Computed values

| Crystal | System | Method | Calculated E_gap [eV] | experimental value |
|---|---|---|---|---|
| wurtzite zinc(II) oxide | (0001)-plane biaxial strain: -1.5% | GW (G₀W₀@PBE) | 2.0 | unstrained ZnO (wurtzite, P63mc): band gap = 3.37 eV |